Simulation summary

monoclinic hafnium titanium vanadium oxide HfTi₂VO₈ in P2, monoclinic, +0.8% (010) biaxial strain; HSE06 hybrid DFT; largest spin moment on one atom 0.774 μB
tetragonal calcium copper vanadium fluoride CaCu₂VF₈ in I4̄, tetragonal; r2SCAN meta-GGA; largest spin moment on one atom 1.910 μB